Computed values

compound; case; functional; remark; defect formation energy at the Fermi energy of the electrode relative to double-hcp lanthanum and hcp hafnium [eV]
La substituting for Hf in a TiN(001)/monoclinic HfO2(010)/TiN(001) stack carrying 7.5 extra O atoms per nm²; in m-HfO2, 8.5 Å from the outermost atomic plane of the electrode at interface 1, coordinated by 7 O, 9.4×10¹³ cm⁻²; r2SCAN meta-GGA; "one site in one model; not checked against measurements"; 1.97